r²SCAN run on MoMnRh2 in Pmma finished: maximum atomic magnetic moment μ_max = 3.75 μ_B, saturation magnetization = 0.00 T, absolute spin polarisation at the Fermi level = 0.0 %, lowest energy among non-FM spin configurations, referenced to FM = -158 meV per magnetic atom
r²SCAN run on Zr4C3H in R-3m finished: maximum atomic magnetic moment μ_max = 0.10 μ_B, saturation magnetization = 0.07 T, absolute spin polarisation at the Fermi level = 48 %